aqueous cleavage of the Si-O bond of Si(C3H7)(OH)2-OSiH3 (a cluster model of a low-k film or a silane's monolayer) by water, 3 additional explicit water molecules, pure water, associative mechanism by ωB97M-V/C-PCM//B3LYP-D4 (remark: this method missed its lab check; the change with temperature is unreliable) → log10 of the Eyring rate per bond in s⁻¹ (80 °C, in pure water) -7.7, log10 of the Eyring rate per bond in s⁻¹ (160 °C, in pure water) -5.8